* H-covered Si0.5Ge0.5(100) surface (2×1, 1 H on each dimer atom), etch step (*Si)Si(OH)3 + H2O(g) → *SiH + Si(OH)4(g) (H2O breaking the last Si-Si back bond; once the site has reacted with 2 H2O), 1.22 nm² cell, at the silicon atom that initially has bonds of 1.63, 1.64 and 1.64 Å to oxygen and 2.35 Å to silicon and loses the 2.35 Å bond: r²SCAN+rVV10 (remark: one random arrangement of the alloy) out-of-plane dipole change per cell at the transition state (relative to the surface before reaction, positive outwards) 0.42 e Å, charge q on the reacting O at the TS geometry by Hirshfeld partitioning -0.11 e, charge q on the reacting H at the TS geometry by Hirshfeld partitioning 0.14 e
* Si(100)-(2×1):H (one H per dimer atom), reaction Si-H* + SiH(NMe2)3 → Si-NMe2* + SiH2(NMe2)2 (ligand's swap with surface hydrogen), in-plane supercell area of 1.18 nm²: r²SCAN+rVV10 outward dipole of the supercell after the reaction and removal of any gaseous by-product, minus that of the pre-reaction surface 0.19 e Å
* α-cristobalite SiO2(101) with 4.9 single silanols per nm², reaction Sn-O-H* + Ti(OMe)4 → Sn-O-Ti(OMe)3* + MeOH (next cycle's ligand exchange; following O-H* + SnCl4 → O-SnCl3* + HCl and then O-SnCl3* + H2O → O-SnCl2(OH)* + HCl and then O-SnCl2(OH)* + H2O → O-SnCl(OH)2* + HCl and then O-SnCl(OH)2* + H2O → O-Sn(OH)3* + HCl; the grafted Sn is bonded to one O and one OH of the surface), 1.63 nm² cell: r²SCAN+rVV10 (remark: other bonds change too; the starting surface has a lower form) surface-normal dipole of the simulation cell at the TS minus that of the surface before reaction (positive outwards) 0.42 e Å, vacuum-aligned highest occupied eigenvalue of the slab in the final state without any gas-phase product -7.02 eV, slab LUMO energy relative to vacuum after the reaction step (any gaseous product removed) -3.09 eV, outward dipole of the supercell after the reaction and removal of any gaseous by-product, minus that of the pre-reaction surface 0.24 e Å